{"compound": "RaFeAtO6", "space_group": "P312", "method": "r²SCAN+U", "DOS effective mass m_d* of the conduction band [m_e]": 0.70, "conduction-band effective DOS at 300 K [per cm³]": 1.5e+19, "CB1–CB2 separation within the CBM spin channel [eV]": 0.68, "valence-band hole effective mass [m_e]": 8.5, "m*_DOS,h [m_e]": 10, "effective valence band density of states (300 K) [per cm³]": 8.4e+20}